Computed values

We ran DFT-LDA on BaLuTe2Br (P4/mmm) and found that its Debye temperature (elastic) is 193.1 K. We ran r2SCAN+SOC on tetragonal LaIr2Zn2 (I4/mmm) ([100]–[001] shear strain: +1.8%) and found that its mean density of states in a window of roughly ±0.2 eV centred on E_F is 0.451 states/eV per atom. We ran GGA-PBEsol on monoclinic CoPtCu5 (Cm) (-1% equibiaxial strain in (001)) and found that its mean density of states in a window of roughly ±0.2 eV centred on E_F is 0.714 states/eV per atom, its degree of spin polarisation around E_F is -52.15 %, its largest single-site spin moment (m_max) is 1.557 Bohr magnetons, its E_strained − E_unstrained is 2.201 meV atom⁻¹ and its direction-averaged in-plane stress σ_ip (positive for tension) is -2.994 GPa. When orthorhombic Fe5Pt4Pd (Pmmm) (P = 4 GPa) is calculated with GGA-PBEsol, the atomic volume is 13.1 Å3/atom. We ran B1WC on Ba4Ta2O9 (P63/m) and found that its theoretical energy band gap is 5.55 eV. When hexagonal NaPuCO5 (P6_3/mmc) (under biaxial strain of +3.6% in the (11-20) plane, other dimensions fixed) is calculated with r2SCAN meta-GGA (remark: doubtful), the conduction-band effective mass is 5.53 mₑ. When tetragonal Ni9GeSb2 (P4/mmm) is calculated with r2SCAN meta-GGA, the lattice parameter a is 3.648 Å, the c lattice constant is 10.87 Å, the calculated density is 9.691 g/cm3, the avg. NN distance r_NN is 2.537 Å, the shortest Sb nearest-neighbour distance is 2.580 Å and the d_max from Sb to its first coordination shell is 2.613 Å. When tetragonal PuIr2Si2 (P4/nmm) is calculated with PBEsol+SOC (remark: not the ground state), the mean density of states in a window of roughly ±0.2 eV centred on E_F is 1.554 states/eV per atom, the largest single-site spin moment (m_max) is 4.396 Bohr magnetons and the largest single-atom μ_orb (magnitude) is 2.856 Bohr magnetons.